With HSE06, we obtain for BaCaZn₂In₂ (P3̄m1, #164) a frequency of the lowest Γ-point optical mode (negative values denote imaginary frequencies) of 62.07 cm⁻¹.
With LDA, we obtain for Zn2Ge2P2SbAs (P1) (remark: doubtful: it includes the strain energy of another functional's geometry) a ZnGePAs–ZnGePSb mixing energy (Cc endmembers as reference) of 11.35 meV atom⁻¹.
Calculations on Mg2Zn4Se5Te (P3m1) with r²SCAN yield a CBM effective mass of 0.16 m_e.
Calculations on B₂PAs (I4̄2d, #122) (uniaxial [110] strain of -4.5%) with PBEsol+D3 yield a computed minimum direct energy gap of 0.620 eV.